1. MgZrIrCo (F-43m), +3% biaxial strain in the (110) plane, other dimensions held: r2SCAN (remark: without LO-TO splitting) highest optical phonon frequency at Γ 298 1/cm
2. Mg$_{2}$Pt$_{3}$Si (R$\bar{3}$m): SevenNet-l3i5 (machine-learned potential) (remark: without LO-TO splitting) highest optical phonon frequency at Γ 334 1/cm
3. Ga4AlAs3N2 (C2), at 16 GPa: r2SCAN (remark: without LO-TO splitting) highest optical phonon frequency at Γ 713 1/cm
4. CdZn4S5 (R3m): HSE06 (remark: without LO-TO splitting) highest optical phonon frequency at Γ 344 1/cm
5. MgNa$_{2}$S$_{4}$Zr (P2/m): r2SCAN (remark: without LO-TO splitting) highest optical phonon frequency at Γ 332 1/cm
6. CaNP (P2$_{1}$/m), in the CaAsN lattice: PET-OMAD-S (machine-learned potential) (remark: without LO-TO splitting) highest optical phonon frequency at Γ 891 1/cm
7. Al$_{3}$InSe$_{4}$ (Pm$\bar{3}$m): HSE06 (remark: without LO-TO splitting) highest optical phonon frequency at Γ 184 1/cm
8. wurtzite BeS, ε$_{biax}$ = +1.5% in the (11$\bar{2}$0) plane: SevenNet-l3i5+D3(BJ) (machine-learned potential) (remark: without LO-TO splitting) highest optical phonon frequency at Γ 581 1/cm